When Ta at the Ga position (Ta_Ga) in beta-gallia (1×10²⁰ defects per cm³ on octahedral gallium sites, each of charge +2, ignoring scattering by free electrons and holes, mean over crystal directions) is calculated with r2SCAN + T-matrix and Boltzmann transport (remark: this method missed its lab check on dopants that give free carriers; the defect's scattering is probably a little low), the phonon thermal conductivity at room temperature with mean free paths limited to 20 nm by boundary scattering is 5.06 W/(m K), the phonon thermal conductivity at room temperature with mean free paths limited to 100 nm by boundary scattering is 7.54 W/(m K) and the phonon thermal conductivity at room temperature with mean free paths limited to 1000 nm by boundary scattering is 11.0 W/(m K).
We ran PBEsol (partly with r2SCAN force constants) + T-matrix and Boltzmann transport on interstitial F in zinc-blende GaAs (space group F-43m) (charge -1, no free-carrier scattering, 1e20 defects/cm³) (remark: the same calculation in r2SCAN missed its lab check on dopants that give free carriers; the defect's scattering is probably a little low) and found that its phonon thermal conductivity at room temperature with mean free paths limited to 20 nm by boundary scattering is 4.86 W/(m K), its phonon thermal conductivity at room temperature with mean free paths limited to 100 nm by boundary scattering is 9.21 W/(m K) and its phonon thermal conductivity at room temperature with mean free paths limited to 1000 nm by boundary scattering is 15.1 W/(m K).
We ran r2SCAN + T-matrix and Boltzmann transport on Mg at the Al position (Mg_Al) in wurtzite aluminium nitride (charge state -1, free-carrier scattering neglected, directionally averaged) (remark: this method missed its lab check on dopants that give free carriers; the defect's scattering is probably a little low) and found that its lattice thermal conductivity κL (300 K, 1e17 defects/cm³) is 344 W/(m K), its lattice thermal conductivity at room temperature for a defect concentration of 1 × 10¹⁸ cm⁻³ is 343 W/(m K), its lattice thermal conductivity (LTC) with 1 × 10^19 defects/cm^3 at room temperature is 335 W/(m K), its lattice thermal conductivity (LTC) with 1 × 10^20 defects/cm^3 at room temperature is 278 W/(m K) and its κL at room temperature with 1 × 10²¹ defects/cm³ is 150 W/(m K).
We ran PBEsol (partly with r2SCAN force constants) + T-matrix and Boltzmann transport on Zr at the Ge position (Zr_Ge) in zinc-blende GeSi (space group F-43m, No. 216) (ordered cell, q = 0, Zr relaxed off-site) (remark: the same calculation in r2SCAN missed its lab check; from a small supercell, whose images affect the defect strongly; the real, disordered material conducts heat much less well) and found that its lattice thermal conductivity κL (300 K, 1e17 defects/cm³) is 108 W/(m K), its lattice thermal conductivity at room temperature for a defect concentration of 1 × 10¹⁸ cm⁻³ is 104 W/(m K), its lattice thermal conductivity (LTC) with 1 × 10^19 defects/cm^3 at room temperature is 81.1 W/(m K), its lattice thermal conductivity (LTC) with 1 × 10^20 defects/cm^3 at room temperature is 38.6 W/(m K) and its κL at room temperature with 1 × 10²¹ defects/cm³ is 13.6 W/(m K).
We ran PBEsol (partly with r2SCAN force constants) + T-matrix and Boltzmann transport on Ba on Ga's site in wurtzite GaN (space group P63mc) (charge -1, no free-carrier scattering, 1e20 defects/cm³) (remark: the same calculation in r2SCAN missed its lab check on dopants that give free carriers; the defect's scattering is probably a little low; from a small supercell, whose images affect the defect strongly) and found that its 300 K lattice thermal conductivity k⊥c is 78.4 W/(m K) and its lattice contribution to the thermal conductivity in the c direction at room temperature is 75.8 W/(m K).
When O at the N position (O_N) in wurtzite indium(III) nitride (space group P63mc, No. 186) (defects of charge +1 at 1×10²⁰ cm⁻³, no scattering by free electrons or holes, mean over crystal directions) is calculated with HSE06 (partly with r2SCAN force constants) + T-matrix and Boltzmann transport (remark: the same calculation in r2SCAN missed its lab check on dopants that give free carriers), the phonon thermal conductivity at room temperature with the defect's mass mismatch but unchanged force constants is 132 W/(m K).
We ran HSE06 (partly with r2SCAN force constants) + T-matrix and Boltzmann transport on C at the P position (C_P) in B3 aluminium phosphide (q = -1, defect density 1×10²⁰ cm⁻³, without phonon-carrier scattering) (remark: the same calculation in r2SCAN missed its lab check on dopants that give free carriers; the defect's scattering is probably a little low) and found that its phonon thermal conductivity at room temperature with mean free paths limited to 20 nm by boundary scattering is 11.2 W/(m K), its phonon thermal conductivity at room temperature with mean free paths limited to 100 nm by boundary scattering is 24.5 W/(m K) and its phonon thermal conductivity at room temperature with mean free paths limited to 1000 nm by boundary scattering is 47.6 W/(m K).
We ran PBEsol (partly with r2SCAN force constants) + T-matrix and Boltzmann transport on N in an interstitial position (N_i) in 4H-carborundum (4H polytype, neutral, 1 unpaired electron, 1e20 defects/cm³) (remark: the same calculation in r2SCAN missed its lab check; leaves out scattering by the defect's spin or reorientation; from a small supercell, whose images affect the defect strongly) and found that its 300 K lattice thermal conductivity k⊥c is 207 W/(m K) and its lattice contribution to the thermal conductivity in the c direction at room temperature is 176 W/(m K).
We ran r2SCAN + T-matrix and Boltzmann transport on Ta on Zn's site in wurtzite ZnO (space group P63mc) (charge +3, no free-carrier scattering, 1e20 defects/cm³, averaged over directions) (remark: this method missed its lab check on dopants that give free carriers; the defect's scattering is probably a little low) and found that its phonon thermal conductivity at room temperature with mean free paths limited to 20 nm by boundary scattering is 7.38 W/(m K), its phonon thermal conductivity at room temperature with mean free paths limited to 100 nm by boundary scattering is 11.3 W/(m K) and its phonon thermal conductivity at room temperature with mean free paths limited to 1000 nm by boundary scattering is 15.2 W/(m K).
We ran r2SCAN + T-matrix and Boltzmann transport on Zn at the Al position (Zn_Al) in sapphire (aluminium oxide) (q = -1, defect density 1×10²⁰ cm⁻³, without phonon-carrier scattering) (remark: this method missed its lab check on dopants that give free carriers; the defect's scattering is probably a little low) and found that its 300 K lattice thermal conductivity k⊥c is 31.2 W/(m K) and its lattice contribution to the thermal conductivity in the c direction at room temperature is 32.3 W/(m K).
We ran HSE06 (partly with r2SCAN force constants) + T-matrix and Boltzmann transport on Al at the Zn position (Al_Zn) in IGZO (space group R3m, No. 160) (orientationally averaged, ordered configuration, 1×10²⁰ cm⁻³ defects in the +1 charge state, without scattering by free carriers) (remark: the same calculation in r2SCAN missed its lab check on dopants that give free carriers; the defect's scattering is probably a little low; the real, disordered material conducts heat much less well) and found that its phonon thermal conductivity at room temperature with mean free paths limited to 20 nm by boundary scattering is 5.36 W/(m K), its phonon thermal conductivity at room temperature with mean free paths limited to 100 nm by boundary scattering is 9.49 W/(m K) and its phonon thermal conductivity at room temperature with mean free paths limited to 1000 nm by boundary scattering is 16.2 W/(m K).
When P at the Al position (P_Al) in zinc-blende aluminium arsenide (space group F-43m, No. 216) (neutral, defect concentration 1 × 10²⁰ cm⁻³) is calculated with HSE06 (partly with r2SCAN force constants) + T-matrix and Boltzmann transport (remark: the same calculation in r2SCAN missed its lab check; from a small supercell, whose images affect the defect strongly; the force constants are rough), the phonon thermal conductivity at room temperature with mean free paths limited to 20 nm by boundary scattering is 6.59 W/(m K), the phonon thermal conductivity at room temperature with mean free paths limited to 100 nm by boundary scattering is 12.2 W/(m K) and the phonon thermal conductivity at room temperature with mean free paths limited to 1000 nm by boundary scattering is 17.9 W/(m K).
When Mo at the B position (Mo_B) in zinc-blende boron monophosphide (net charge: +1, unpaired electrons: 2, free-carrier scattering omitted) is calculated with HSE06 (partly with r2SCAN force constants) + T-matrix and Boltzmann transport (remark: the same calculation in r2SCAN missed its lab check on dopants that give free carriers; leaves out scattering by the defect's spin or reorientation; rough, as it's largely extrapolated to long waves; from a small supercell, whose images affect the defect strongly), the κL at room temperature with 1 × 10²¹ defects/cm³ is 38.9 W/(m K).
When S on C's site in C (space group Fd-3m) (charge +1, 1 unpaired electron, no free-carrier scattering) is calculated with HSE06 (partly with r2SCAN force constants) + T-matrix and Boltzmann transport (remark: the same calculation in r2SCAN missed its lab check on dopants that give free carriers; leaves out scattering by the defect's spin or reorientation; rough, as it's largely extrapolated to long waves; from a small supercell, whose images affect the defect strongly; the force constants are rough), the κL at room temperature with 1 × 10²¹ defects/cm³ is 225 W/(m K).
When Ti at the B position (Ti_B) in cubic boron monoarsenide (1 × 10²⁰ cm⁻³ neutral defects, each with 1 unpaired electron and Ti off the site, effectively an interstitial with an adjacent vacancy) is calculated with HSE06 (partly with r2SCAN force constants) + T-matrix and Boltzmann transport (remark: the same calculation in r2SCAN missed its lab check; leaves out scattering by the defect's spin or reorientation; rough, as its electronic state depends on the k-points), the phonon thermal conductivity at room temperature with the defect's mass mismatch but unchanged force constants is 432 W/(m K) and the κL (300 K, defect IFC perturbation only) is 85.5 W/(m K).
When interstitial Zn in β-Si3N4 (space group P63/m) (charge +2, no free-carrier scattering, 1e20 defects/cm³, averaged over directions) is calculated with HSE06 (partly with r2SCAN force constants) + T-matrix and Boltzmann transport (remark: the same calculation in r2SCAN missed its lab check on dopants that give free carriers; the defect's scattering is probably a little low; this method makes the pure crystal's conductivity far too high; rough, as an atom is too loosely held to be harmonic), the lattice thermal conductivity κL at room temperature with the defect modeled as a massless force-constant perturbation is 147 W/(m K).
When P at the O position (P_O) in wurtzite beryllia (q = -1, defect density 1×10²⁰ cm⁻³, without phonon-carrier scattering) is calculated with r2SCAN + T-matrix and Boltzmann transport (remark: this method missed its lab check on dopants that give free carriers; the defect's scattering is probably a little low; the change in the bonds probably reaches beyond the atoms calculated), the 300 K lattice thermal conductivity k⊥c is 172 W/(m K) and the lattice contribution to the thermal conductivity in the c direction at room temperature is 183 W/(m K).
When In at the Hf position (In_Hf) in m-hafnium dioxide (defects of charge -1 at 1×10²⁰ cm⁻³, no scattering by free electrons or holes, mean over crystal directions) is calculated with r2SCAN + T-matrix and Boltzmann transport (remark: this method missed its lab check on dopants that give free carriers; the defect's scattering is probably a little low; the host's anharmonic force constants fit less well than usual), the κL (300 K, defect IFC perturbation only) is 12.3 W/(m K).
We ran PBEsol (partly with r2SCAN force constants) + T-matrix and Boltzmann transport on a vacancy on the O sublattice of B1 magnesia (charge-neutral) (remark: the same calculation in r2SCAN missed its lab check; the change in the bonds probably reaches beyond the atoms calculated; a lower structure may have been missed; this charge state may not be the stable one) and found that its lattice thermal conductivity κL (300 K, 1e17 defects/cm³) is 54.2 W/(m K), its lattice thermal conductivity at room temperature for a defect concentration of 1 × 10¹⁸ cm⁻³ is 54.2 W/(m K), its lattice thermal conductivity (LTC) with 1 × 10^19 defects/cm^3 at room temperature is 53.8 W/(m K), its lattice thermal conductivity (LTC) with 1 × 10^20 defects/cm^3 at room temperature is 50.1 W/(m K) and its κL at room temperature with 1 × 10²¹ defects/cm³ is 34.2 W/(m K).
When substitutional Pt (Pt_Si) in elemental silicon-I (net charge +1, 1 unpaired e⁻, 1E20 defects/cc, free-carrier scattering omitted) is calculated with PBEsol (partly with r2SCAN force constants) + T-matrix and Boltzmann transport (remark: the same calculation in r2SCAN missed its lab check on dopants that give free carriers; leaves out scattering by the defect's spin or reorientation; rough, as its electronic state depends on the k-points), the phonon thermal conductivity at room temperature with the defect's mass mismatch but unchanged force constants is 50.7 W/(m K) and the κL (300 K, defect IFC perturbation only) is 51.0 W/(m K).
When Pt on Sn's site in rutile SnO2 (space group P42/mnm) (neutral, averaged over directions) is calculated with r2SCAN + T-matrix and Boltzmann transport (remark: this method missed its lab check), the lattice thermal conductivity κL (300 K, 1e17 defects/cm³) is 47.1 W/(m K), the lattice thermal conductivity at room temperature for a defect concentration of 1 × 10¹⁸ cm⁻³ is 47.1 W/(m K), the lattice thermal conductivity (LTC) with 1 × 10^19 defects/cm^3 at room temperature is 46.5 W/(m K), the lattice thermal conductivity (LTC) with 1 × 10^20 defects/cm^3 at room temperature is 41.8 W/(m K) and the κL at room temperature with 1 × 10²¹ defects/cm³ is 24.9 W/(m K).
We ran r2SCAN + T-matrix and Boltzmann transport on Hf on In's site in zinc-blende InP (space group F-43m) (charge +1, no free-carrier scattering) (remark: this method missed its lab check on dopants that give free carriers; the defect's scattering is probably a little low) and found that its lattice thermal conductivity κL (300 K, 1e17 defects/cm³) is 64.1 W/(m K), its lattice thermal conductivity at room temperature for a defect concentration of 1 × 10¹⁸ cm⁻³ is 63.0 W/(m K), its lattice thermal conductivity (LTC) with 1 × 10^19 defects/cm^3 at room temperature is 54.7 W/(m K), its lattice thermal conductivity (LTC) with 1 × 10^20 defects/cm^3 at room temperature is 31.2 W/(m K) and its κL at room temperature with 1 × 10²¹ defects/cm³ is 12.6 W/(m K).
We ran PBEsol (partly with r2SCAN force constants) + T-matrix and Boltzmann transport on Mg at the In position (Mg_In) in c-indium sesquioxide (In(C2) site, q = -1, without phonon-carrier scattering, n_def = 1e20 cm⁻³) (remark: the same calculation in r2SCAN missed its lab check on dopants that give free carriers; the defect's scattering is probably a little low) and found that its phonon thermal conductivity at room temperature with mean free paths limited to 20 nm by boundary scattering is 3.44 W/(m K), its phonon thermal conductivity at room temperature with mean free paths limited to 100 nm by boundary scattering is 5.76 W/(m K) and its phonon thermal conductivity at room temperature with mean free paths limited to 1000 nm by boundary scattering is 9.71 W/(m K).
When Cu on the B site in cubic boron nitride (defects of charge -2 at 1 × 10²⁰ cm⁻³, no scattering by free electrons or holes) is calculated with r2SCAN + T-matrix and Boltzmann transport (remark: this method missed its lab check on dopants that give free carriers; the defect's scattering is probably a little low), the phonon thermal conductivity at room temperature with mean free paths limited to 20 nm by boundary scattering is 54.1 W/(m K), the phonon thermal conductivity at room temperature with mean free paths limited to 100 nm by boundary scattering is 128 W/(m K) and the phonon thermal conductivity at room temperature with mean free paths limited to 1000 nm by boundary scattering is 217 W/(m K).